First-principles data

Within B2GP-PLYP-D3(BJ)//ωB97X-D3(BJ), gaseous AlCl(AsH3) (name: (arsine)chloroaluminium) (remark: not checked against measurements) is found to have an IE_v of 8.40 eV, an adiabatic ionisation potential (AIP) of 7.59 eV, an adiabatic electron affinity of 0.18 eV and a vertical detachment energy (VDE) of the anion of 0.48 eV.

Within B2GP-PLYP-D3(BJ)//ωB97X-D3(BJ), gaseous [NbCl5]2 (name: niobium pentachloride dimer) (remark: not checked against measurements) is found to have an IE_v of 10.77 eV, an adiabatic ionisation potential (AIP) of 9.71 eV, an EA (vertical) of 3.11 eV, an adiabatic electron affinity of 3.58 eV and a vertical detachment energy (VDE) of the anion of 3.80 eV.

Within r²SCAN-D4//ωB97X-D3(BJ), gaseous i-C4H10 (name: isobutane) (remark: this method's mean absolute error is over its lab check's limit) is found to have an IE_v of 10.92 eV.

Within PBE0-D3(BJ)//ωB97X-D3(BJ), gaseous MoCp(NO) (name: (cyclopentadienyl)(nitrosyl)molybdenum) (remark: not checked against measurements; a ground state's spin is unsure) is found to have an IE_v of 6.63 eV, an adiabatic ionisation potential (AIP) of 6.41 eV, an EA (vertical) of 1.07 eV and an adiabatic electron affinity of 1.29 eV.

Within B2GP-PLYP-D3(BJ)//ωB97X-D3(BJ), gaseous (SiMe2O)3 (name: hexamethylcyclotrisiloxane) is found to have an IE_v of 9.40 eV and an adiabatic ionisation potential (AIP) of 9.13 eV.

gaseous GaH(OH)2 (name: hydridodihydroxogallium) was studied in B2GP-PLYP-D3(BJ)//ωB97X-D3(BJ) (remark: not checked against measurements), where its IE_v equals 11.40 eV, its adiabatic ionisation potential (AIP) equals 10.63 eV, its adiabatic electron affinity equals 0.19 eV and its vertical detachment energy (VDE) of the anion equals 1.27 eV.

Within r²SCAN-D4//ωB97X-D3(BJ), gaseous Ga(PH3) (name: (phosphine)gallium) (remark: not checked against measurements) is found to have an IE_v of 5.69 eV, an adiabatic ionisation potential (AIP) of 5.58 eV, an EA (vertical) of 0.35 eV, an adiabatic electron affinity of 0.52 eV and a vertical detachment energy (VDE) of the anion of 0.55 eV.

Within PBE0-D3(BJ)//ωB97X-D3(BJ), gaseous Si(NMe2)(OH) (name: (dimethylamido)(hydroxo)silicon) (remark: not checked against measurements) is found to have an IE_v of 8.59 eV and an adiabatic ionisation potential (AIP) of 8.11 eV.

gaseous Co(SiH3)(CO)3 (name: tricarbonyl(silyl)cobalt) was studied in r²SCAN-D4//ωB97X-D3(BJ) (remark: not checked against measurements; the double hybrid and the other functionals disagree), where its IE_v equals 8.43 eV, its adiabatic ionisation potential (AIP) equals 7.99 eV, its EA (vertical) equals 1.20 eV, its adiabatic electron affinity equals 2.35 eV and its vertical detachment energy (VDE) of the anion equals 2.89 eV.

Within CCSD(T)//ωB97X-D3(BJ), gaseous TiEtCl3 (name: trichloro(ethyl)titanium) (remark: not checked against measurements) is found to have an IE_v of 10.11 eV, an adiabatic ionisation potential (AIP) of 9.33 eV, an EA (vertical) of 1.60 eV, an adiabatic electron affinity of 2.09 eV and a vertical detachment energy (VDE) of the anion of 2.51 eV.

gaseous Co(CO)2(NO)(NCMe) (name: (acetonitrile)dicarbonyl(nitrosyl)cobalt) was studied in PBE0-D3(BJ)//ωB97X-D3(BJ) (remark: not checked against measurements), where its IE_v equals 7.48 eV and its adiabatic ionisation potential (AIP) equals 6.68 eV.

Within CCSD(T)//ωB97X-D3(BJ), gaseous H2SO4 (name: sulfuric acid) is found to have an IE_v of 12.48 eV and an adiabatic ionisation potential (AIP) of 11.48 eV.

Within ωB97M-V//ωB97X-D3(BJ), gaseous ZnCl2(PMe3) (name: dichloro(trimethylphosphine)zinc) (remark: not checked against measurements) is found to have an IE_v of 9.46 eV, a first adiabatic ionization energy (cation fragmented but still loosely held together) of 8.51 eV, an adiabatic electron affinity of 0.41 eV and a vertical detachment energy (VDE) of the anion of 1.59 eV.

Within B2GP-PLYP-D3(BJ)//ωB97X-D3(BJ), gaseous CH2FO (name: fluoromethoxy radical) (remark: not checked against measurements) is found to have an IE_v of 12.35 eV, an adiabatic ionization energy (AIE) including structural rearrangement of the cation of 7.19 eV, an EA (vertical) of 2.16 eV and a vertical detachment energy (VDE) of the anion of 3.05 eV.

gaseous Ir(acac)2 (name: bis(acetylacetonato)iridium) was studied in PBE0-D3(BJ)//ωB97X-D3(BJ) (remark: not checked against measurements), where its IE_v equals 6.93 eV, its EA (vertical) equals 1.02 eV, its adiabatic electron affinity equals 1.05 eV and its vertical detachment energy (VDE) of the anion equals 1.15 eV.

Within ωB97M-V//ωB97X-D3(BJ), gaseous MoBr(CO)3 (name: bromotricarbonylmolybdenum) (remark: not checked against measurements) is found to have an IE_v of 8.65 eV, an adiabatic ionisation potential (AIP) of 8.11 eV, an EA (vertical) of 2.91 eV, an adiabatic electron affinity of 3.26 eV and a vertical detachment energy (VDE) of the anion of 3.66 eV.

gaseous InMe2(PH3) (name: dimethyl(phosphine)indium) was studied in ωB97M-V//ωB97X-D3(BJ) (remark: not checked against measurements), where its IE_v equals 6.13 eV, its adiabatic ionisation potential (AIP) equals 5.24 eV, its EA (vertical) equals 0.51 eV, its adiabatic electron affinity (AEA) with the anion as a loose complex of fragments equals 1.14 eV and its negative-ion vertical detachment energy (ion made up of loosely held fragments) equals 1.55 eV.

Within B2GP-PLYP-D3(BJ)//ωB97X-D3(BJ), gaseous SeO2F (name: fluorodioxoselenium) (remark: not checked against measurements) is found to have an IE_v of 12.35 eV, an adiabatic ionization energy (AIE) including structural rearrangement of the cation of 10.85 eV, an EA (vertical) of 3.98 eV and a vertical detachment energy (VDE) of the anion of 4.68 eV.

gaseous TiEtCl (name: chloro(ethyl)titanium) was studied in CCSD(T)//ωB97X-D3(BJ) (remark: not checked against measurements; not a one-electron transition, so may not be a spectrum's first strong band), where its IE_v equals 7.09 eV.

Within PBE0-D3(BJ)//ωB97X-D3(BJ), gaseous MgCp(NHMe) (name: (cyclopentadienyl)(methylamido)magnesium) (remark: not checked against measurements) is found to have an IE_v of 7.38 eV and an adiabatic ionisation potential (AIP) of 7.16 eV.

Within r²SCAN-D4//ωB97X-D3(BJ), gaseous GeH2(OH2) (name: aquadihydridogermanium) (remark: not checked against measurements) is found to have an IE_v of 8.38 eV, an adiabatic ionisation potential (AIP) of 7.64 eV, an adiabatic electron affinity (AEA) with the anion as a loose complex of fragments of 1.16 eV and a negative-ion vertical detachment energy (ion made up of loosely held fragments) of 1.73 eV.

Within r²SCAN-D4//ωB97X-D3(BJ), gaseous CFCl (name: chlorofluoromethylene) (remark: this method's mean absolute error is over its lab check's limit) is found to have an IE_v of 10.64 eV and an adiabatic electron affinity of 1.25 eV.

gaseous MgMe(OH) (name: hydroxo(methyl)magnesium) was studied in PBE0-D3(BJ)//ωB97X-D3(BJ) (remark: not checked against measurements), where its IE_v equals 9.54 eV, its adiabatic ionisation potential (AIP) equals 8.92 eV, its adiabatic electron affinity equals 0.27 eV and its vertical detachment energy (VDE) of the anion equals 0.69 eV.

Within B2GP-PLYP-D3(BJ)//ωB97X-D3(BJ), gaseous GeH3(NHtBu) (name: (tert-butylamino)germane) (remark: not checked against measurements) is found to have an IE_v of 8.56 eV and an adiabatic ionisation potential (AIP) of 7.97 eV.

gaseous Te(iPr)2 (name: diisopropyltellurium) was studied in CCSD(T)//ωB97X-D3(BJ) (remark: not checked against measurements), where its IE_v equals 7.55 eV and its adiabatic ionisation potential (AIP) equals 7.50 eV.

gaseous Fe(acac)2 (name: bis(acetylacetonato)iron) was studied in ωB97M-V//ωB97X-D3(BJ) (remark: not checked against measurements), where its IE_v equals 7.27 eV and its adiabatic ionisation potential (AIP) equals 6.85 eV.

gaseous TeMe(SH) (name: methyl(sulfanyl)tellurium) was studied in CCSD(T)//ωB97X-D3(BJ) (remark: not checked against measurements), where its IE_v equals 8.35 eV, its adiabatic ionisation potential (AIP) equals 7.98 eV, its adiabatic electron affinity equals 0.81 eV and its vertical detachment energy (VDE) of the anion equals 1.60 eV.

gaseous GeHFCl2 (name: dichlorofluorogermane) was studied in B2GP-PLYP-D3(BJ)//ωB97X-D3(BJ), where its IE_v equals 12.07 eV.

gaseous IrCl(CO) (name: carbonylchloroiridium) was studied in ωB97M-V//ωB97X-D3(BJ) (remark: not checked against measurements), where its IE_v equals 9.74 eV, its adiabatic ionisation potential (AIP) equals 9.22 eV, its EA (vertical) equals 3.01 eV, its adiabatic electron affinity equals 3.15 eV and its vertical detachment energy (VDE) of the anion equals 3.30 eV.

Within PBE0-D3(BJ)//ωB97X-D3(BJ), gaseous RhF6 (name: rhodium hexafluoride) (remark: not checked against measurements) is found to have an IE_v of 14.20 eV, a first adiabatic ionization energy (cation fragmented but still loosely held together) of 13.95 eV, an EA (vertical) of 6.18 eV, an adiabatic electron affinity of 6.40 eV and a vertical detachment energy (VDE) of the anion of 6.59 eV.

gaseous BMe(NMe2) (name: (dimethylamido)(methyl)boron) was studied in PBE0-D3(BJ)//ωB97X-D3(BJ) (remark: not checked against measurements), where its IE_v equals 7.05 eV and its adiabatic ionisation potential (AIP) equals 5.74 eV.

Within ωB97M-V//ωB97X-D3(BJ), gaseous AlMe3(C2H4) (name: (ethylene)trimethylaluminium) (remark: not checked against measurements) is found to have an IE_v of 9.33 eV, an adiabatic ionisation potential (AIP) of 8.35 eV, an adiabatic electron affinity of 0.56 eV and a vertical detachment energy (VDE) of the anion of 1.98 eV.